With PET-OMAD-S (machine-learned potential), we obtain for trigonal NbSeTe (P3m1) (remark: doubtful: it includes the strain energy of another functional's geometry) a ΔE relative to the P-6m2 ordered structure (35% unlike pairs) of 0.125 meV per atom.

Calculations on rhombohedral Al2NP (R3m) (+1.6% uniaxial deformation along [1-100], cell otherwise fixed) with BLYP yield a strain energy Es of 2.113 meV per atom and a σ_uniaxial (tensile > 0) of 2.589 GPa.

With r2SCAN meta-GGA, we obtain for orthorhombic Na3Sb (Pmm2) (under uniaxial strain of +1.6% in the [010] direction) (remark: doubtful) a density of states N(E) averaged over approximately EF ± 0.2 eV of 0.213 states/eV per atom and an average band velocity magnitude at EF of 7.035 10⁵ m/s.

Calculations on monoclinic Mg2Zn3O5 (Cm) (biaxially strained by -1.5% in the (001) plane) with r2SCAN meta-GGA yield a mean atomic volume of 12 Å³/atom.

With MACE-MPA-0+D3(BJ) (machine-learned potential), we obtain for monoclinic CSi2O6 (C2) a formation energy per atom of -2.3 eV/atom.

Calculations on monoclinic AuCr2MnO4 (C2/m) with GGA-PBE yield a mean Mn-site bond distance (CN = 2) of 1.971 Å.

Calculations on rhombohedral SiGe5N8 (R-3m) ([11-20], [1-100] shear strain component = +4.5%) with GGA-PBEsol yield an average nearest-neighbor distance ⟨dNN⟩ of 1.913 Å, a shortest Si–neighbor distance in the first coordination shell of 1.908 Å and a maximum first-shell Si–neighbour separation r_max of 1.936 Å.

With HSEsol, we obtain for a 2D slab of HfS3 a computed band-gap energy of 1.8 eV.

With PET-OMat-S (machine-learned potential), we obtain for trigonal Sr4HgSnS6 (P-3m1) a mean atomic volume of 26 Å³/atom.

Calculations on hexagonal AlBNAs (P-6m2) with vdW-DF-cx yield a mean atomic volume of 16 Å³/atom.

Calculations on rhombohedral Mn2Ag4GaPb (R-3m) with PET-OMat-S (machine-learned potential) (remark: without LO-TO splitting) yield a highest optical phonon frequency at Γ of 161 1/cm.

With DFT-LDA, we obtain for monoclinic InGa4AlN6 (Cm) (remark: doubtful: it includes the strain energy of another functional's geometry) a formation energy per atom of -0.8 eV/atom.